Computed values

Q: What does r2SCAN give for perovskite KZnF3 [Pm-3m] (remark: of the electrons alone, at long wavelengths)?
A: The refractive index is 1.50.
As measured, it has a refractive index of 1.53 (at 589 nm).